DFT results

formula  system  theory  remark  impurity segregation energy at its preferred segregation site, relative to its preferred site in bulk molybdenum (negative if bound) [eV]
Ta at the Σ5 (310)[001] symmetric tilt grain boundary in bcc Mo  1.27 solute atoms per nm²  PBEsol  the same calculation in r2SCAN missed its lab check; the solute's site lies off the boundary plane  0.01